DFT results

SevenNet-0+D3(BJ) (machine-learned potential) run on ordered Mg₀.₈Cd₀.₂O (Immm) finished: volume per atom = 10.2 Å³/atom
PBEsol+D3(BJ) run on wurtzite InSb(101̄0) slab (P6₃mc), 12.1 Å slab finished: ionization potential = 4.52 eV; vs observed: InSb (F-43m): ionisation energy = 4.77 eV
HSE06+D3(BJ) run on 2H-AgAlO₂, aluminum-site cadmium, site fraction 1/8 finished: theoretical widest gap in the density of states around EF = 2.150 eV, theoretical gap between the highest occupied and lowest unoccupied levels = 0.000 eV, total spin moment per cell = 1 μB, maximum site-projected spin moment = 0.130 μB; vs observed: undoped AgAlO2 (orthorhombic β, Pna21): band gap = 2.95 eV
PBE run on zinc-blende CuCl (F-43m), (110) surface, 11.5 Å film (remark: doubtful: the cells may differ in a second way, such as a distortion that only some of them made, so their differences needn't come from the stated change) finished: surface formation energy = -0.17 J/m^2
PBE run on θ-TaN (P6̄m2), tantalum-site bismuth, site fraction 1/18 finished: electronic DOS in a window of about ±0.4 eV centered on the Fermi energy = 0.101 states/eV per atom
PBEsol run on ordered Mo₀.₅W₀.₅O₃ (P4mm), neutral missing oxygen atom (next to 1 W), supercell of 32 atoms finished: maximum change in position of a host atom = 0.404 angstrom
PBEsol run on FeCo₂NiB₄ (Amm2) finished: electronic DOS in a window of about ±0.4 eV centered on the Fermi energy = 0.471 states/eV per atom, DOS spin polarization near EF = -0.67 %, maximum site-projected spin moment = 0.452 μB
PET-OMat-S (machine-learned potential) run on SnPbTe₂ (P4/nmm), neutral missing lead atom, 32-atom cell, μi = μi(pure element) finished: formation energy = 1.14 eV
LDA run on GaSe, neutral gallium antisite on the selenium site in a sheet, supercell of 32 atoms (remark: doubtful) finished: ionization potential = 4.80 eV
PBEsol run on tetragonal Nb₄N₃(100) slab, 8.7 Å slab finished: electron work function = 3.23 eV
PBEsol run on WAlN₂ (P3m1) finished: bulk modulus = 255 GPa
WC run on ordered GeSe₀.₅Te₀.₅ (Cm) (remark: doubtful: it includes the strain energy of another functional's geometry) finished: enthalpy of formation = -0.18 eV/atom